binary-encounter-Bethe (BEB) theory on Hartree-Fock orbitals with an ωB97M-V threshold predicts that gaseous SiClI3 (name: chlorotriiodosilane) (remark: not checked against measurements) has a total electron impact ionisation cross-section at 10 eV of 0.0906 Å², a total electron impact ionisation cross-section at 12 eV of 1.49 Å², a total electron impact ionisation cross-section at 15 eV of 5.00 Å², a total electron impact ionisation cross-section at 20 eV of 10.4 Å², a total electron impact ionisation cross-section at 30 eV of 16.6 Å² and a total electron impact ionisation cross-section at 50 eV of 20.3 Å². binary-encounter-Bethe (BEB) theory on Hartree-Fock orbitals with an ωB97M-V threshold predicts that gaseous RhBr (name: rhodium monobromide) (remark: not checked against measurements; its ionization threshold is unsure; Hartree-Fock's electronic state may differ from DFT's) has a total electron impact ionisation cross-section at 10 eV of 0.345 Å², a total electron impact ionisation cross-section at 12 eV of 1.32 Å², a total electron impact ionisation cross-section at 15 eV of 3.06 Å², a total electron impact ionisation cross-section at 20 eV of 5.51 Å², a total electron impact ionisation cross-section at 30 eV of 8.27 Å² and a total electron impact ionisation cross-section at 50 eV of 10.1 Å². binary-encounter-Bethe (BEB) theory on Hartree-Fock orbitals with an ωB97M-V threshold predicts that gaseous SeHCl (name: chlorohydridoselenium) (remark: not checked against measurements) has a total electron impact ionisation cross-section at 10 eV of 0.0926 Å², a total electron impact ionisation cross-section at 12 eV of 0.499 Å², a total electron impact ionisation cross-section at 15 eV of 1.47 Å², a total electron impact ionisation cross-section at 20 eV of 3.44 Å², a total electron impact ionisation cross-section at 30 eV of 5.82 Å² and a total electron impact ionisation cross-section at 50 eV of 7.52 Å². binary-encounter-Bethe (BEB) theory on Hartree-Fock orbitals with an ωB97M-V threshold gives gaseous CFI2 (name: fluorodiiodomethyl radical) (remark: not checked against measurements) a total electron impact ionisation cross-section at 10 eV of 0.223 Å², a total electron impact ionisation cross-section at 12 eV of 1.16 Å², a total electron impact ionisation cross-section at 15 eV of 3.24 Å², a total electron impact ionisation cross-section at 20 eV of 6.08 Å², a total electron impact ionisation cross-section at 30 eV of 9.60 Å² and a total electron impact ionisation cross-section at 50 eV of 12.0 Å².